Calculated properties

6H-SiC(000-1)/PdCoO$_{2}$ interface by r2SCAN with HSE06 band edges (remark: this method failed its lab check) → electron barrier 0.88 eV, hole barrier 2.03 eV